DFT (r2SCAN) run on WC (P-6m2, #187), (11-20) cleavage, WC-type crystal, split between atomic layers separated by 1.46 Å, exposing tungsten and carbon on each side (remark: not checked against measurements; r2SCAN probably overstates the clean faces' magnetism) finished: work of cleavage into two relaxed (1×1) surfaces = 8.08 J m⁻², unrelaxed work of separation (both surfaces combined) = 9.20 J m⁻², maximum traction under rigid separation = 70.8 GPa, opening δ at σ_max = 0.55 angstrom, rigid W_sep per broken bond = 2.05 eV
r2SCAN+rVV10 on r2SCAN geometries run on PtAl2 (Fm-3m, #225), (110) cleavage, CaF2-type, interlayer spacing of 2.09 Å at the cleavage plane, mixed Pt–Al termination on both faces (remark: not checked against measurements) finished: work of cleavage into two relaxed (1×1) surfaces = 3.36 J m⁻², unrelaxed work of separation (both surfaces combined) = 3.47 J m⁻², peak cohesive stress in unrelaxed cleavage, approximated by the stress at r2SCAN's peak-stress opening = 21.6 GPa
HSE06 on r2SCAN geometries run on MgO (Fm-3m), cleavage on the (210) plane, cut between atomic planes 0.94 Å apart, with Mg and O outermost on both sides (remark: not checked against measurements) finished: work of cleavage into two relaxed (1×1) surfaces = 3.47 J m⁻²
r2SCAN+rVV10 on r2SCAN geometries run on GaN (P63mc, #186), (11-20) cleavage, B4 structure, cut through a 1.59 Å interplanar gap, each side ending in Ga and N atoms (remark: not checked against measurements) finished: work of cleavage into two relaxed (1×1) surfaces = 4.33 J m⁻², unrelaxed work of separation (both surfaces combined) = 5.24 J m⁻², peak cohesive stress in unrelaxed cleavage, approximated by the stress at r2SCAN's peak-stress opening = 39.7 GPa
r2SCAN+rVV10 on r2SCAN geometries run on TiO2 (P42/mnm, #136), (100) cleavage, tetragonal rutile structure, split between adjacent oxygen planes spaced 0.50 Å apart (remark: not checked against measurements) finished: work of cleavage into two relaxed (1×1) surfaces = 2.34 J m⁻², unrelaxed work of separation (both surfaces combined) = 4.00 J m⁻², peak cohesive stress in unrelaxed cleavage, approximated by the stress at r2SCAN's peak-stress opening = 28.6 GPa
RPBE on rescaled r2SCAN geometries run on TiC (Fm-3m, #225), (110) cleavage, cleavage across an interplanar gap of 1.53 Å, exposing Ti and C atoms on each side (remark: not checked against measurements) finished: work of cleavage into two relaxed (1×1) surfaces = 6.70 J m⁻², unrelaxed work of separation (both surfaces combined) = 7.32 J m⁻², peak cohesive stress in unrelaxed cleavage, approximated by the stress at r2SCAN's peak-stress opening = 48.1 GPa
RPBE on rescaled r2SCAN geometries run on TiN (Fm-3m, #225), (311) cleavage, cleaved between atomic layers 0.64 Å apart, one surface N-terminated and the other Ti-terminated (remark: not checked against measurements) finished: work of cleavage into two relaxed (1×1) surfaces = 4.24 J m⁻², unrelaxed work of separation (both surfaces combined) = 5.70 J m⁻², peak cohesive stress in unrelaxed cleavage, approximated by the stress at r2SCAN's peak-stress opening = 38.2 GPa
PBEsol on rescaled r2SCAN geometries run on RhAl (Pm-3m, #221), (100) cleavage, cleaved between atomic layers 1.49 Å apart, one surface Al-terminated and the other Rh-terminated (remark: not checked against measurements; may be of another magnetic state) finished: work of cleavage into two relaxed (1×1) surfaces = 6.20 J m⁻², unrelaxed work of separation (both surfaces combined) = 6.56 J m⁻², peak cohesive stress in unrelaxed cleavage, approximated by the stress at r2SCAN's peak-stress opening = 34.0 GPa
HSE06 on r2SCAN geometries run on NaCl (Fm-3m), cleavage on the (211) plane, cut between atomic planes 1.14 Å apart, with Na and Cl outermost on both sides (remark: not checked against measurements) finished: work of cleavage into two relaxed (1×1) surfaces = 0.905 J m⁻²
PBEsol on rescaled r2SCAN geometries run on Rh (Fm-3m, #225), (111) cleavage through a layer of substitutional Be on Rh sites, Γ_Be = 4.0 nm⁻² (1 per 4 primitive 2D cells), cell charge q = 0, cleaved between atomic planes spaced by 2.19 Å (remark: not checked against measurements; may be of another magnetic state) finished: relaxed W_sep (total for the two surfaces) = 4.83 J m⁻²
r2SCAN+rVV10 on r2SCAN geometries run on Cu (Fm-3m, #225), (111) cleavage through a layer of substitutional Ir on Cu sites, Γ_Ir = 4.52 nm⁻² (1 per 4 primitive 2D cells), cell charge q = 0, cleaved between atomic planes spaced by 2.06 Å (remark: not checked against measurements) finished: relaxed W_sep (total for the two surfaces) = 3.96 J m⁻²
PBEsol on rescaled r2SCAN geometries run on Ru (P63/mmc, #194), (0001) cleavage through a layer of substitutional Ti on Ru sites, Γ_Ti = 3.95 nm⁻² (1 per 4 primitive 2D cells), cell charge q = 0, cleaved between atomic planes spaced by 2.13 Å (remark: not checked against measurements) finished: relaxed W_sep (total for the two surfaces) = 5.94 J m⁻²
PBEsol on rescaled r2SCAN geometries run on TaC (Fm-3m, #225), (111) cleavage, cleaved between atomic layers 1.29 Å apart, one surface C-terminated and the other Ta-terminated (remark: not checked against measurements) finished: work of cleavage into two relaxed (1×1) surfaces = 9.13 J m⁻², unrelaxed work of separation (both surfaces combined) = 10.37 J m⁻², peak cohesive stress in unrelaxed cleavage, approximated by the stress at r2SCAN's peak-stress opening = 71.4 GPa
DFT (r2SCAN) run on Si (Fd-3m, #227), (110) cleavage, 7.69 Å × 10.88 Å simulation cell, separated along a stepped cut (remark: not checked against measurements) finished: work of cleavage into two relaxed surfaces with the energetically most favourable structure found at the r2SCAN level = 3.40 J m⁻²
DFT (r2SCAN) run on C (Fd-3m, #227), (100) cleavage, interlayer spacing 0.89 Å at the cleavage plane (remark: not checked against measurements) finished: work of cleavage into two relaxed (1×1) surfaces = 17.81 J m⁻², unrelaxed work of separation (both surfaces combined) = 18.55 J m⁻², maximum traction under rigid separation = 222.7 GPa, opening δ at σ_max = 0.6 angstrom, rigid W_sep per broken bond = 3.66 eV
RPBE on rescaled r2SCAN geometries run on Al (Fm-3m), cleavage on the (310) plane, cut between atomic planes 0.63 Å apart (remark: not checked against measurements) finished: work of cleavage into two relaxed (1×1) surfaces = 1.90 J m⁻², unrelaxed work of separation (both surfaces combined) = 1.945 J m⁻², peak cohesive stress in unrelaxed cleavage, approximated by the stress at r2SCAN's peak-stress opening = 11.5 GPa
DFT (r2SCAN) run on SiC (P63mc, #186), (10-11) cleavage, polytype: 4H, atomic plane spacing at cut: 0.48 Å, terminations: Si on one face, C on the other (remark: not checked against measurements; may depend on the slab's thickness) finished: work of cleavage into two relaxed (1×1) surfaces = 6.65 J m⁻², unrelaxed work of separation (both surfaces combined) = 8.26 J m⁻², rigid W_sep per broken bond = 3.31 eV
PBEsol on rescaled r2SCAN geometries run on MoSi2 (I4/mmm), cleavage on the (100) plane, C11b structure, cut between atomic planes 1.60 Å apart, with Mo and Si outermost on both sides (remark: not checked against measurements) finished: work of cleavage into two relaxed (1×1) surfaces = 5.92 J m⁻², unrelaxed work of separation (both surfaces combined) = 6.18 J m⁻², peak cohesive stress in unrelaxed cleavage, approximated by the stress at r2SCAN's peak-stress opening = 43.2 GPa
RPBE on rescaled r2SCAN geometries run on TaN (P-6m2), cleavage on the (11-22) plane, WC-type structure, cut between atomic planes 1.03 Å apart, with Ta and N outermost on both sides (remark: not checked against measurements) finished: work of cleavage into two relaxed (1×1) surfaces = 5.57 J m⁻², unrelaxed work of separation (both surfaces combined) = 6.28 J m⁻², peak cohesive stress in unrelaxed cleavage, approximated by the stress at r2SCAN's peak-stress opening = 52.4 GPa
RPBE on rescaled r2SCAN geometries run on HfSi2 (Cmcm, #63), (010) cleavage, C49 structure, axes c < a < b, cut between atomic planes 1.55 Å apart, with Si outermost on both sides (remark: not checked against measurements) finished: work of cleavage into two relaxed (1×1) surfaces = 3.14 J m⁻², unrelaxed work of separation (both surfaces combined) = 3.26 J m⁻², peak cohesive stress in unrelaxed cleavage, approximated by the stress at r2SCAN's peak-stress opening = 25.7 GPa
r2SCAN+rVV10 on rescaled PBEsol geometries run on Co (P63/mmc), cleavage through a sheet of Te on Co sites in the (0001) plane, 4.78 Te per nm² or 1 per 4 primitive cells of the plane, neutral cell, cut between atomic planes 1.98 Å apart (remark: not checked against measurements) finished: relaxed W_sep (total for the two surfaces) = 2.59 J m⁻²
r2SCAN+rVV10 on r2SCAN geometries run on CaF2 (Fm-3m, #225), (311) cleavage, fluorite, corrugated cut, interlock depth 0.82 Å, F termination on both faces (remark: not checked against measurements) finished: work of cleavage into two relaxed (1×1) surfaces = 1.952 J m⁻²
DFT (r2SCAN) run on Mo (Im-3m, #229), decohesion at a (110) layer of interstitial hydrogen atoms, Γ_H = 3.56 nm⁻² (1 per 4 primitive 2D cells), cell charge q = 0, cleaved between atomic planes spaced by 2.23 Å (remark: not checked against measurements) finished: relaxed W_sep (total for the two surfaces) = 5.26 J m⁻²
PBEsol on rescaled r2SCAN geometries run on TaAl3 (I4/mmm), cleavage on the (001) plane, D022 structure, cut between atomic planes 2.12 Å apart, with Al outermost on one side and Ta and Al on the other (remark: not checked against measurements) finished: work of cleavage into two relaxed (1×1) surfaces = 4.41 J m⁻², unrelaxed work of separation (both surfaces combined) = 4.63 J m⁻², peak cohesive stress in unrelaxed cleavage, approximated by the stress at r2SCAN's peak-stress opening = 29.7 GPa
DFT (r2SCAN) run on NiSi (Pnma, #62), (001) cleavage, MnP-type, b < a < c, cleaved between atomic layers 0.93 Å apart, both faces Si-terminated (remark: not checked against measurements) finished: work of cleavage into two relaxed (1×1) surfaces = 4.14 J m⁻², unrelaxed work of separation (both surfaces combined) = 4.39 J m⁻², maximum traction under rigid separation = 30.7 GPa, opening δ at σ_max = 0.6 angstrom, rigid W_sep per broken bond = 0.59 eV
DFT (r2SCAN) run on Zn (P63/mmc), cleavage on the (10-10) plane, cut between atomic planes 1.51 Å apart (remark: not checked against measurements; may depend on the slab's thickness) finished: work of cleavage into two relaxed (1×1) surfaces = 1.722 J m⁻²
r2SCAN+rVV10 on r2SCAN geometries run on Ir (Fm-3m), cleavage on the (310) plane, with a stepped cut in a cell of 7.19 × 7.19 Å at 115° (remark: not checked against measurements) finished: work of cleavage into two relaxed surfaces with the energetically most favourable structure found at the r2SCAN level = 7.48 J m⁻²
PBEsol on rescaled r2SCAN geometries run on PbTe (Fm-3m, #225), (110) cleavage, 6.54 Å × 9.24 Å simulation cell, separated along a stepped cut (remark: not checked against measurements) finished: work of cleavage into two relaxed surfaces with the energetically most favourable structure found at the r2SCAN level = 0.684 J m⁻²
DFT (r2SCAN) run on TiSi2 (Fddd), cleavage on the (011) plane, C54 structure, axes b < a < c, cut between atomic planes 2.08 Å apart, with Ti and Si outermost on both sides (remark: not checked against measurements; r2SCAN probably overstates the clean faces' magnetism) finished: work of cleavage into two relaxed (1×1) surfaces = 3.88 J m⁻², unrelaxed work of separation (both surfaces combined) = 4.18 J m⁻², maximum traction under rigid separation = 31.5 GPa, opening δ at σ_max = 0.54 angstrom, rigid W_sep per broken bond = 0.58 eV
PBEsol on rescaled r2SCAN geometries run on AlN (P63mc, #186), (01-12) cleavage, wurtzite structure, a corrugated cut whose sides interlock by 0.61 Å, with N outermost on both sides (remark: not checked against measurements; may depend on the slab's thickness) finished: work of cleavage into two relaxed (1×1) surfaces = 7.29 J m⁻²
DFT (r2SCAN) run on hcp Ru(0001) / about 10 Å of melt-quenched Ta / hcp Ru(0001) junction, best of 3 small samples by total energy, bottom/middle/top order, close-packed rows ∥ close-packed rows (remark: this method missed its lab check; a learned potential made the glass; the parted faces rebuild; it has moments that may be an artifact) finished: work of separation after relaxation at the weakest rigid cleavage plane = 4.48 J m⁻²
DFT (r2SCAN) run on WSi2 (I4/mmm), cleavage on the (112) plane, C11b structure, cut between atomic planes 0.67 Å apart, with Si outermost on both sides (remark: not checked against measurements) finished: work of cleavage into two relaxed (1×1) surfaces = 5.11 J m⁻², unrelaxed work of separation (both surfaces combined) = 5.93 J m⁻², maximum traction under rigid separation = 45.6 GPa, opening δ at σ_max = 0.67 angstrom, rigid W_sep per broken bond = 0.76 eV